DFT results

formula; system; functional; force pulling the W back (at 166.67 fs) [eV/Å]; force pulling the W back (at 216.58 fs) [eV/Å]; force pulling the W back (at 272.83 fs) [eV/Å]
initially bare W(110), then modified (added H: 7.1 per nm²); recoil ejection of W from the surface, kick along the outward normal to the W atom, which has 10 W-W and 3 W-H bonds to the surface and lies 1.07 Å below the highest atom, 0.85 nm² cell at 0 K, one trajectory after a recoil of 11.34 eV; r2SCAN molecular dynamics; 1.06; 0.46; 0.21